DFT results

With PBEsol, we obtain for Pb_Cu in T′-lanthanum copper oxide (site fraction 1/5) a substitution energy of -0.2 eV.
Calculations on Na_K in CsK2O8P2Sc (P-3m1, #164) (site fraction 1/4) with r²SCAN yield a substitution energy of 0.5 eV.
With r²SCAN, we obtain for Y substituting for Zr (site 1 of 2) in ZrCo3B2 (R-3m) (1 in 6) a substitution energy of 0.8 eV.
With PBEsol, we obtain for Zr_Hf (site 2 of 2) in Hf3Ru4Ta (P4/mmm, #123) (site fraction 1/12) a substitution energy of 0.2 eV.
With PBEsol, we obtain for Ru_Al in B20 AlPt (site fraction 1/16) a substitution energy of 3.6 eV.
Calculations on Te_I (site 3 of 4) in elemental iodine (I) (C2, #5) (site fraction 1/24) with HSE06+D3(BJ) yield a substitution energy of 0.8 eV.
Calculations on I_S (next to 1 Mo and 2 Nb) in Mo2NbReS8 (Pmm2, #25) (site fraction 1/16) with rVV10 yield a substitution energy of 0.8 eV.
With r²SCAN, we obtain for N substituting for Se (site 2 of 2) in W3Se2Te4 (P3m1) (1 in 8) (remark: doubtful: it includes the strain energy of another functional's geometry) a substitution energy of 1.5 eV.